r2SCAN+rVV10, harmonic gives RbBi2IF6 in Cmmm a r2SCAN-calculated lowest optical vibrational frequency at Γ (minus sign for imaginary modes) of 35 cm-1, a frequency of the top phonon branch at Γ at the r2SCAN level, ignoring LO-TO splitting of 404 cm-1, a lowest cell-doubling phonon frequency (r2SCAN, negative if imaginary) of -52 cm-1, a r²SCAN minimum phonon frequency (negative if imaginary, otherwise set to 0) of -52 cm-1 and a maximum phonon energy ħω_max (r²SCAN) of 465 cm-1.

LDA predicts that titanium diphosphide in Pnma, orthorhombic (compare: mixture) has a DFT-LDA atomic volume of 13.44 Å³/atom and an energy of formation ΔE_f (DFT-LDA) of -0.987 eV/atom.

r2SCAN gives Ba₈O₁₈ in Fmmm, orthorhombic a volume of 16.3 Å³/atom.

r2SCAN gives RbBaAlF6 in F-43m an electronic part of the relative permittivity at the r²SCAN level of 2.19.